formula & space group & method & calculated band-gap energy [eV] \\
\hline
rhombohedral Sc$_2$Li$_3$S$_4$Cl & R-3m, #166 & HSE06 & 2.6 \\
trigonal SnLa$_2$Cl$_2$ & P-3m1, #164 & HSE06 & 0.7 \\
orthorhombic BeCaAs$_2$ & Imm2, #44 & HSE06 & 0.4 \\
triclinic TaHf$_2$LuO$_8$ & P1, #1 & HSE06 & 5.0 \\
rhombohedral Sn$_2$Co$_3$Ti$_2$ & R-3m, #166 & r2SCAN & 0.0 \\
K2As & R-3m & DD-RSH-CAM with spin-orbit coupling & 0.8 \\
Ba7O4I6 & C2/m & HSE06 & 2.7 \\
trigonal Fe$_4$SrO$_7$ & P312, #149 & r2SCAN & 1.2 \\